| Compound | Space group | Functional | Result |
|---|---|---|---|
| Cr3NaRb4Br12 | Im-3m | r2SCAN+U+rVV10 | plasma energy 1.22 eV; rms electron group velocity at EF 4.52 ×10⁵ m/s; ρ·λ 158 ×10⁻¹⁶ Ω m²; degree of spin polarization of the current 100 % |
| PdSbSe4 | C2/m | r2SCAN+rVV10 | plasma energy 2.55 eV; rms electron group velocity at EF 3.04 ×10⁵ m/s; ρ·λ 24.1 ×10⁻¹⁶ Ω m²; ħω_p,min 2.21 eV; largest intraband plasma frequency 2.74 eV; figure of merit ρλ along the optimal transport axis 20.7 ×10⁻¹⁶ Ω m² |
| AuCuPdMn | I-4m2 | r2SCAN meta-GGA | plasma energy 4.04 eV; rms electron group velocity at EF 6.20 ×10⁵ m/s; ρ·λ 20.6 ×10⁻¹⁶ Ω m²; ħω_p,min 4.03 eV; largest intraband plasma frequency 4.05 eV; figure of merit ρλ along the optimal transport axis 18.7 ×10⁻¹⁶ Ω m² |
| ZrMnGa | Imma | r2SCAN meta-GGA | plasma energy 3.58 eV; rms electron group velocity at EF 3.50 ×10⁵ m/s; ρ·λ 14.9 ×10⁻¹⁶ Ω m²; ħω_p,min 3.25 eV; largest intraband plasma frequency 4.09 eV; figure of merit ρλ along the optimal transport axis 11.6 ×10⁻¹⁶ Ω m² |
| Ru4VTi5 | P4/mmm | r2SCAN meta-GGA | plasma energy 3.27 eV; rms electron group velocity at EF 3.49 ×10⁵ m/s; ρ·λ 21.0 ×10⁻¹⁶ Ω m²; ħω_p,min 2.84 eV; largest intraband plasma frequency 3.47 eV; figure of merit ρλ along the optimal transport axis 18.2 ×10⁻¹⁶ Ω m² |
| Cu2Pd2Sb | R-3m | r2SCAN meta-GGA | plasma energy 6.77 eV; rms electron group velocity at EF 8.74 ×10⁵ m/s; ρ·λ 9.65 ×10⁻¹⁶ Ω m²; ħω_p,min 5.70 eV; largest intraband plasma frequency 7.25 eV; figure of merit ρλ along the optimal transport axis 8.58 ×10⁻¹⁶ Ω m² |
| VIr4Ga3 | I4/mmm | r2SCAN meta-GGA | plasma energy 2.75 eV; rms electron group velocity at EF 4.37 ×10⁵ m/s; ρ·λ 33.1 ×10⁻¹⁶ Ω m²; ħω_p,min 2.33 eV; largest intraband plasma frequency 2.93 eV; figure of merit ρλ along the optimal transport axis 28.7 ×10⁻¹⁶ Ω m² |
| ZnCo2Fe | P4/mmm | r2SCAN meta-GGA | plasma energy 5.83 eV; rms electron group velocity at EF 6.25 ×10⁵ m/s; ρ·λ 11.5 ×10⁻¹⁶ Ω m²; ħω_p,min 5.34 eV; largest intraband plasma frequency 6.06 eV; figure of merit ρλ along the optimal transport axis 10.7 ×10⁻¹⁶ Ω m² |
| PdCr2Se4 | Fd-3m | r2SCAN meta-GGA | plasma energy 2.66 eV; rms electron group velocity at EF 3.53 ×10⁵ m/s; ρ·λ 27.2 ×10⁻¹⁶ Ω m²; degree of spin polarization of the current -26 % |
| In3Au5 | Cmmm | r2SCAN meta-GGA | plasma energy 7.55 eV; rms electron group velocity at EF 10.7 ×10⁵ m/s; ρ·λ 10.1 ×10⁻¹⁶ Ω m²; ħω_p,min 6.88 eV; largest intraband plasma frequency 8.07 eV; figure of merit ρλ along the optimal transport axis 9.09 ×10⁻¹⁶ Ω m² |
| InHg2Li2 | P4/mbm | r2SCAN meta-GGA | plasma energy 6.41 eV; rms electron group velocity at EF 10.1 ×10⁵ m/s; ρ·λ 12.8 ×10⁻¹⁶ Ω m² |
| Ir2LaGe2 | P4/nmm | r2SCAN meta-GGA | plasma energy 3.85 eV; rms electron group velocity at EF 4.54 ×10⁵ m/s; ρ·λ 16.1 ×10⁻¹⁶ Ω m²; ħω_p,min 2.04 eV; largest intraband plasma frequency 4.48 eV; figure of merit ρλ along the optimal transport axis 12.2 ×10⁻¹⁶ Ω m² |
| Pd3La2Si | Fmmm | r2SCAN meta-GGA | plasma energy 2.59 eV; rms electron group velocity at EF 3.06 ×10⁵ m/s; ρ·λ 25.7 ×10⁻¹⁶ Ω m²; ħω_p,min 1.90 eV; largest intraband plasma frequency 3.01 eV; figure of merit ρλ along the optimal transport axis 20.9 ×10⁻¹⁶ Ω m² |
| In2Ag | Cmmm | r2SCAN meta-GGA | plasma energy 8.31 eV; rms electron group velocity at EF 13.1 ×10⁵ m/s; ρ·λ 9.74 ×10⁻¹⁶ Ω m²; ħω_p,min 7.51 eV; largest intraband plasma frequency 9.44 eV; figure of merit ρλ along the optimal transport axis 8.00 ×10⁻¹⁶ Ω m² |
| SrAu5Si2Bi | P4/mmm | r2SCAN meta-GGA | plasma energy 4.74 eV; rms electron group velocity at EF 7.75 ×10⁵ m/s; ρ·λ 17.5 ×10⁻¹⁶ Ω m²; ħω_p,min 3.94 eV; largest intraband plasma frequency 5.10 eV; figure of merit ρλ along the optimal transport axis 15.2 ×10⁻¹⁶ Ω m² |
| Ga3ZnMg4 | P4/mmm | r2SCAN meta-GGA | plasma energy 8.69 eV; rms electron group velocity at EF 13.9 ×10⁵ m/s; ρ·λ 9.53 ×10⁻¹⁶ Ω m²; ħω_p,min 8.56 eV; largest intraband plasma frequency 8.92 eV; figure of merit ρλ along the optimal transport axis 9.28 ×10⁻¹⁶ Ω m² |
| Ga5CuIr6 | Cmmm | r2SCAN meta-GGA | plasma energy 5.19 eV; rms electron group velocity at EF 8.47 ×10⁵ m/s; ρ·λ 16.1 ×10⁻¹⁶ Ω m²; ħω_p,min 4.80 eV; largest intraband plasma frequency 5.49 eV; figure of merit ρλ along the optimal transport axis 14.7 ×10⁻¹⁶ Ω m² |
| Pd2Ni3Ta | Cmmm | r2SCAN meta-GGA | plasma energy 3.61 eV; rms electron group velocity at EF 3.66 ×10⁵ m/s; ρ·λ 15.4 ×10⁻¹⁶ Ω m²; ħω_p,min 2.89 eV; largest intraband plasma frequency 4.08 eV; figure of merit ρλ along the optimal transport axis 12.3 ×10⁻¹⁶ Ω m² |
| PuLi2N2 | P-3m1 | r2SCAN meta-GGA | plasma energy 1.29 eV; rms electron group velocity at EF 2.18 ×10⁵ m/s; ρ·λ 79.3 ×10⁻¹⁶ Ω m²; ħω_p,min 0.53 eV; largest intraband plasma frequency 1.54 eV; figure of merit ρλ along the optimal transport axis 57.5 ×10⁻¹⁶ Ω m² |
| CuNi2Y | R-3m | r2SCAN meta-GGA | plasma energy 4.80 eV; rms electron group velocity at EF 5.51 ×10⁵ m/s; ρ·λ 12.1 ×10⁻¹⁶ Ω m²; ħω_p,min 3.72 eV; largest intraband plasma frequency 5.25 eV; figure of merit ρλ along the optimal transport axis 10.1 ×10⁻¹⁶ Ω m² |
| ZnPd3 | P63/mmc | r2SCAN meta-GGA | plasma energy 4.86 eV; rms electron group velocity at EF 3.24 ×10⁵ m/s; ρ·λ 8.24 ×10⁻¹⁶ Ω m²; ħω_p,min 4.22 eV; largest intraband plasma frequency 5.15 eV; figure of merit ρλ along the optimal transport axis 7.80 ×10⁻¹⁶ Ω m² |
| Cu2RuMgY4 | R-3m | r2SCAN meta-GGA | plasma energy 4.04 eV; rms electron group velocity at EF 4.43 ×10⁵ m/s; ρ·λ 14.1 ×10⁻¹⁶ Ω m²; ħω_p,min 3.90 eV; largest intraband plasma frequency 4.11 eV; figure of merit ρλ along the optimal transport axis 13.7 ×10⁻¹⁶ Ω m² |
| PdAsSe | P21/c | r2SCAN meta-GGA | plasma energy 3.35 eV; rms electron group velocity at EF 4.56 ×10⁵ m/s; ρ·λ 21.2 ×10⁻¹⁶ Ω m²; ħω_p,min 2.89 eV; largest intraband plasma frequency 3.84 eV; figure of merit ρλ along the optimal transport axis 17.3 ×10⁻¹⁶ Ω m² |
| Zn6Cr | Fm-3m | r2SCAN meta-GGA | plasma energy 4.20 eV; rms electron group velocity at EF 5.61 ×10⁵ m/s; ρ·λ 16.9 ×10⁻¹⁶ Ω m² |